{"formula": "FePt4AgGa2", "sg": "P4/mmm", "xc": "MACE-MPA-0 (machine-learned potential)", "remark": "not the ground state; without LO-TO splitting", "ω_max(Γ) [cm^-1]": 206}